formula & symmetry & system & method & result \\
\hline
Mn3Co4Ge & I4/mmm & (116) surface & r²SCAN & surface energy σ 2.23 J m⁻² \\
Fe2Ge & #189 & - & r2SCAN+DMFT at 600 K with a fixed double counting, paramagnetic, from the conductivity under 0.5 eV & plasma energy from the DMFT conductivity integrated up to 0.5 eV 3.81 eV \\
Ca2CuN2 & I4/mmm & - & r2SCAN+rVV10, with independent particles & film k at 193 nm 1.01; thin-film refractive index (n) at λ = 193 nm 1.96 \\
RbCuHfTe3 & #11 & - & HSE06 & volume 32.3 A^3/atom \\
Hf4GaC2 & P63/mmc & - & isotropic Eliashberg theory in r2SCAN & superconducting transition temperature from isotropic Eliashberg theory 0.0 K \\
ZrTa2N & #129 & - & r²SCAN & crystal density 12.59 g/cm³; energy relative to the most stable decomposition products 36 meV atom⁻¹; cohesive energy of the solid 7.54 eV atom⁻¹; density of states at the Fermi energy 0.62 per eV per atom \\
ordered SrSe0.25S0.75(31-1) slab & #12 & - & r2SCAN+rVV10 & ionization potential (IP) 4.76 eV \\
Tb4C2N & #12 & - & r²SCAN & highest zone-centre vibrational wavenumber excluding the longitudinal-optical (LO) shift 523 1/cm; lowest optic-mode frequency ω_opt,min 59 1/cm; RMS phonon frequency 255 1/cm \\